Calculated properties

1. magnesium vanadium oxide Mg5V3O8 (Cmcm, No. 63): derived from the RPA on the spins' coupling (on r2SCAN+U's orbitals) lead of the best antiparallel order over parallel spins by the RPA 215 meV per magnetic atom
2. HfNb2MoS2 (P4mm): MS2 bulk modulus 75 GPa
3. SbO2 (C2, No. 5): r2SCAN magnetic moment 0.00 μB/atom
4. nickel palladium boride Ni2Pd16B3 (C2/m, No. 12): r2SCAN (remark: the magnetic order is undecided) magnetic moment 0.07 μB/atom
5. lithium cobalt oxide Li2CoO3 (Fddd, No. 70): r2SCAN+U volume 7.9 Å³/atom
6. Ga2TeF4 (Cmcm, No. 63): r2SCAN+rVV10 volume 18.7 Å³/atom
7. calcium tin sulfide Ca2SnS4 (I-42m, No. 121): r2SCAN+rVV10 theoretical band gap 2.84 eV [expt.: Ca2SnS4 (orthorhombic): band gap = 2.32 eV]
8. titanium tungsten boride Ti5WB9 (Cmcm, No. 63): r2SCAN magnetic moment 0.00 μB/atom